With r2SCAN meta-GGA, we obtain for an In atom (bonded to 6 O; to 7 O without the defect; 2.16 Å from the defect) at an O vacancy (charge +2; the missing O was bonded to 2 In and 1 Ga; nearest metals Ga at 2.0 Å, In at 2.2 Å, In at 2.6 Å, In at 3.0 Å and Ga at 3.4 Å) in amorphous indium gallium oxide with an atomic In:Ga ratio of 2:1 (remark: not checked against measurements; a learned potential made the glass; without the cell's charged background, about 0.2 eV higher per unit of positive charge; with the core hole its sign may differ) an initial-state indium 1s core-electron binding energy minus its mean value in the film without defects of 0.08 eV and an initial-state ΔBE(In 1s) vs. the same atom without the defect of 0.00 eV.
With PW6B95-D3(BJ)//ωB97X-D3(BJ), we obtain for an intermediate of the gas-phase abstraction NiCl2 + GeH3 → NiCl + GeH3Cl (doublet, with both the old and the new bonds) (remark: not checked against measurements) a relative enthalpy at 298 K (vs. separated reactants) of -159.8 kJ mol⁻¹.
Calculations on a Ge dangling bond (backed by two Si and one Ge) near the interface of SiO2 on relaxed Si0.5Ge0.5(001) (0.9 Å into the Si0.5Ge0.5 from interface 1, total charge 0, reaction: Ge• + H2S → Ge-SH + H) with r2SCAN+rVV10 (remark: one path at one site in one model; the released atom ends up bonded, not free; the top is that of the reactants' approach, before the bond breaks; r2SCAN's zero-point terms may not suit the hybrids; not checked against measurements) yield an apparent activation energy relative to the separated neutral dangling bond and gas-phase H2S of 0.60 eV.
With harmonic transition-state theory on rev-vdW-DF2, we obtain for decomposition of adsorbed Mo(CH2CHCHCH2)3 to adsorbed Mo(CH2CHCHCH2)2 and adsorbed CH2CHCHCH2 on Mo(110) with 11.4 preadsorbed H atoms per nm² (A = 1.75 nm²) (remark: this method missed its lab check on clean surfaces' barriers; the barrier may be far too high, as the path may not begin at the reactant's lowest pose; may be too fast, as any rise to the separated fragments isn't counted) a log10(k1/s⁻¹), forward step, T = 200 °C of -1.4, a log10(k1/s⁻¹), forward step, T = 300 °C of 1.3, a log10(k1/s⁻¹), forward step, T = 400 °C of 3.2 and a log₁₀ of the reaction probability per gas-surface collision at 300 °C, without blocking by the layer of 0.0.